Computed values

gas-phase dissociation Al(SiMe3)Cl⁺ (rearranged) → Al(SiMe3) + Cl⁺; ωB97M-V//ωB97X-D3(BJ) (remark: not checked against measurements; unsure, as CCSD(T) disagrees); reaction energy for dissociation at 0 K 11.33 eV
Br⁻ + CCl₂ dissociation channel of isolated CCl₂Br⁻; ωB97M-V//ωB97X-D3(BJ) (remark: not checked against measurements); reaction energy for dissociation at 0 K 0.98 eV
gas-phase dissociation AlMe2(NEtMe)⁺ → AlMe2 + NEtMe⁺ (rearranged); ωB97M-V//ωB97X-D3(BJ) (remark: not checked against measurements); reaction energy for dissociation at 0 K 1.72 eV
unimolecular decomposition of gaseous P(SH)⁺ to SH⁺ and atomic phosphorus; ωB97M-V//ωB97X-D3(BJ) (remark: not checked against measurements); reaction energy for dissociation at 0 K 5.01 eV